Simulation summary

Q: What does r2SCAN+U+rVV10 give for RbMnSbCl6 [P312]?
A: The effective mass of conduction electrons within the a–b plane is 2.0 m_e and the electron effective mass along c is 2.0 m_e.

Task: estimate the r2SCAN result for KIrTeO6 [Imma].
Answer: a-axis electron effective mass 0.76 m_e, electron effective mass along c 1.0 m_e and electron effective mass along [010] 3.0 m_e

Q: What does r2SCAN+rVV10 give for K2Au2NpSe4 [C2/m, #12]?
A: The effective mass of conduction electrons along a direction inclined 9° to the reciprocal lattice vector a* is 3.7 m_e, the electron effective mass along [010] is 6.4 m_e and the electron effective mass at 9° from the c axis is 11 m_e.

Q: What does r2SCAN give for Ba3ScRhO6 [R-3c, #167]?
A: The effective mass of conduction electrons within the a–b plane is 4.3 m_e and the electron effective mass along c is 2.4 m_e.

Task: estimate the r2SCAN+rVV10 result for KAcTeSe [R3m].
Answer: effective mass of conduction electrons within the a–b plane 0.50 m_e and electron effective mass along c 0.62 m_e

Task: estimate the r2SCAN result for LiAgGa2Se4 [I-4, #82].
Answer: effective mass of conduction electrons within the a–b plane 0.19 m_e and electron effective mass along c 0.20 m_e

Task: estimate the r2SCAN+rVV10 result for C7H6F2 [P21/c, #14].
Answer: a-axis electron effective mass 1.5 m_e, electron effective mass along [010] 3.3 m_e and effective mass of electrons along the ab-plane normal 6.3 m_e

Q: What does r2SCAN give for LiAg2VS4 [I-42m, #121]?
A: The effective mass of conduction electrons within the a–b plane is 0.75 m_e and the electron effective mass along c is 0.57 m_e.

Q: What does r2SCAN+rVV10 give for TlVCl6 [R-3]?
A: The effective mass of conduction electrons within the a–b plane is 3.1 m_e and the electron effective mass along c is 1.1 m_e.

Task: estimate the r2SCAN+rVV10 result for KCaPS4 [P21/m, #11].
Answer: electron effective mass along [010] 0.52 m_e, effective mass mn* for electrons 13° away from the a axis 1.3 m_e and electron effective mass at 13° from the normal to the ab plane 1.6 m_e

Q: What does r2SCAN give for K3Y3TcO8 [R-3m, #166]?
A: The effective mass of conduction electrons within the a–b plane is 4.5 m_e and the electron effective mass along c is 9.2 m_e.

Q: What does r2SCAN+rVV10 give for KPuCl5 [C2/c, #15]?
A: The electron effective mass along c is 7.7 m_e.

Task: estimate the r2SCAN+rVV10 result for Ba8As5I [I-4, #82].
Answer: effective mass of conduction electrons within the a–b plane 1.0 m_e and electron effective mass along c 0.35 m_e

Q: What does r2SCAN+rVV10 give for C10H28Cl4N4O4 [P-1, #2]?
A: The me* at 20° from b is 1.1 m_e, the effective mass of conduction electrons along a direction inclined 18° to the reciprocal lattice vector a* is 2.0 m_e and the electron effective mass at 12° from the c axis is 4.2 m_e.

Q: What does r2SCAN give for NaLiCeS3 [P21/m, #11]?
A: The electron effective mass along [010] is 34 m_e.

Q: What does r2SCAN+rVV10 give for Sr(ClO2)2 [Ccce]?
A: The a-axis electron effective mass is 0.64 m_e, the electron effective mass along c is 0.64 m_e and the electron effective mass along [010] is 1.0 m_e.